When an interstitial Mo atom in α-alumina (space group R3̄c) (net spin 3 μB at charge +3 and 2 μB at charge +2) is calculated with DFT-HSE06 (remark: the same atoms are lower as another defect), the mass-weighted displacement ΔQ between the charge states (+3/+2) is 1.53 amu^½ Å and the largest displacement of an atom between the charge states (+3/+2) is 0.12 Å.

We ran DFT-HSE06 on a single Si vacancy in the near-interface region of HfO₂ on (001)-oriented Si (0.3 Å into the Si from interface 2, the lower (001) face of Si against HfO2, at a site bonded to 2 O + 2 Si) (remark: one site in one model; one charge is only metastable; includes a wider rearrangement of the stack; not converged with the cell's size; this method missed its lab check; includes rebonding) and found that its mass-weighted displacement ΔQ between the charge states (0/-2) is 21.2 amu^½ Å.

When a complex of C on the Si site and a Si-site vacancy in 4H-silicon carbide (space group P6₃mc) (on the hexagonal site of Si and the quasi-cubic site of Si, net spin 0 μB at charge 0 and 1 μB at charge -1, in a metastable form at charge -1) is calculated with DD-r2SCAN (remark: the spin is unsure; may be a broken-symmetry spin state), the mass-weighted displacement ΔQ between the charge states (0/-1) is 0.87 amu^½ Å and the largest displacement of an atom between the charge states (0/-1) is 0.13 Å.

We ran DFT-r2SCAN on an O-site vacancy in cubic scandium oxide (net spin 0 μB at charge +2 and 1 μB at charge +1) and found that its mass-weighted displacement ΔQ between the charge states (+2/+1) is 1.99 amu^½ Å and its largest displacement of an atom between the charge states (+2/+1) is 0.15 Å.

We ran HISS on a complex of a substitutional Au atom and a substitutional B atom in silicon (net spin 1 μB at charge +1 and 2 μB at charge 0) (remark: the spin is unsure) and found that its mass-weighted displacement ΔQ between the charge states (+1/0) is 1.43 amu^½ Å and its largest displacement of an atom between the charge states (+1/0) is 0.08 Å.

We ran HISS on a complex of a B-for-Si substitution and an O-for-N substitution in β-silicon nitride (on the N site with 3 Si neighbours at a mean 1.74 Å, net spin 1 μB at charge -1 and 0 μB at charge -2, in a metastable form at charge -1) (remark: one charge is never the lowest (negative U); the pair isn't bound at some charges) and found that its mass-weighted displacement ΔQ between the charge states (-1/-2) is 2.10 amu^½ Å and its largest displacement of an atom between the charge states (-1/-2) is 0.21 Å.

When N on O's site near the interface of amorphous Al2O3 on amorphous InGaZnO4 (2.6 Å into the amorphous Al2O3 from interface 2, at a site bonded to 2 Al) is calculated with DFT-HSE06 (remark: one site in one model; its depth differs with its charge; this method missed its lab check; includes rebonding), the mass-weighted displacement ΔQ between the charge states (+1/0) is 8.5 amu^½ Å.

We ran DD-r2SCAN on a N-for-O substitution in zircon-type hafnium silicate (net spin 1 μB at charge +4 and 2 μB at charge +3) (remark: it has rearranged away from the named sites; the same atoms are lower as another defect; one charge is never the lowest (negative U); the spin is unsure) and found that its mass-weighted displacement ΔQ between the charge states (+4/+3) is 10.22 amu^½ Å and its largest displacement of an atom between the charge states (+4/+3) is 1.24 Å.